When neutral antisite Cd on the Mg sublattice (site 1 of 2) in Mg2CdZn3O6 (space group Cm) (supercell size: 24 atoms, reference: pure elements) is calculated with PBE+D3(BJ) (remark: doubtful: it includes the strain energy of another functional's geometry), the E_f is 3.48 eV.

We ran DFT (r2SCAN) on neutral antisite Sb on the Mn sublattice in C1b MnPtSb (supercell size: 24 atoms, reference: pure elements) (remark: doubtful: it includes the strain energy of another functional's geometry) and found that its E_f is 1.43 eV.

We ran PET-OMAD-S (machine-learned potential) on a neutral Si-site vacancy in Ge2Si (space group I-4m2) (supercell of 30 atoms, under silicon-rich conditions) and found that its E_f is 2.42 eV.

When a neutral Cu-site vacancy in ThCu2Si2 (space group I4/mmm) (supercell size: 25 atoms, reference: pure elements) is calculated with AM05 (remark: doubtful: it includes the strain energy of another functional's geometry), the E_f is 1.24 eV.

We ran PET-OMAD-S (machine-learned potential) on neutral antisite Y on the Al sublattice (14-fold site) in YCu4Al8 (space group Immm) (supercell size: 26 atoms, reference: pure elements) and found that its E_f is 0.63 eV.

We ran DFT (r2SCAN) on neutral antisite In on the Ga sublattice in InGaBAs3 (space group P3m1) (supercell size: 24 atoms, reference: pure elements) and found that its E_f is 0.60 eV.

We ran DFT-PBEsol on neutral antisite In on the Sc sublattice in InScAlN3 (space group P3m1) (supercell size: 24 atoms, reference: pure elements) and found that its E_f is 4.74 eV.

We ran DFT-PBE on a neutral Ru interstitial in hcp Ru (space group P63/mmc) (36-atom cell, from the pure elements) (remark: doubtful: it includes the strain energy of another functional's geometry) and found that its E_f is 12.20 eV.

We ran DFT (r2SCAN) on a neutral Ru-site vacancy (next to 1 Ge, 6 Ru and 6 Si) in ordered RuGe0.25Si0.75 (space group R3) (supercell size: 32 atoms, reference: pure elements) (remark: doubtful: it includes the strain energy of another functional's geometry) and found that its E_f is 1.77 eV.

When a neutral F-site vacancy (next to 2 Mg and 1 Zn) in ordered Mg0.5Zn0.5F2 (space group Cmmm) (-2% biaxial strain in the (001) plane ({001} in the parent tetragonal cell), 24-atom supercell, referenced to the pure elements) is calculated with PBE+D3 (remark: doubtful: a missing or small moment may come from starting with too little spin, or none), the E_f is 6.43 eV.

We ran DFT-PBEsol on a neutral N-site vacancy (next to 1 Al and 3 Sc) in ordered Sc0.5Ga0.25Al0.25N (space group P3m1) (supercell size: 32 atoms, reference: pure elements) and found that its E_f is 4.24 eV.

When a neutral Ge vacancy (site 8 of 9) in Ge9Si7 (space group Pm) (32-atom cell, Ge-rich) is calculated with DFT-PBEsol (remark: doubtful), the E_f is 2.46 eV.

We ran optB88-vdW on a neutral Ge-site vacancy (site 3 of 5) in ordered Sn0.125Ge0.875 (space group Amm2) (supercell of 32 atoms, under tin-rich conditions) (remark: doubtful: it includes the strain energy of another functional's geometry) and found that its E_f is 0.50 eV.

When a neutral Zn-site vacancy in KZnLaH6 (space group P3m1) (supercell size: 54 atoms, reference: pure elements) is calculated with DFT (r2SCAN), the E_f is 3.87 eV.

We ran AM05 on a neutral Ge-on-Si antisite (next to 1 Ge and 3 Si) in GeSi3 (space group P3m1) (under -1.5% of biaxial strain in the (0001) plane, 36-atom cell, Si-rich) (remark: doubtful: it includes the strain energy of another functional's geometry) and found that its E_f is -0.09 eV.

When a neutral Sn vacancy in stannite Cu2CdSnSe4 (space group I-42m) (32-atom cell, from the pure elements) is calculated with DFT-PBEsol, the E_f is 2.91 eV.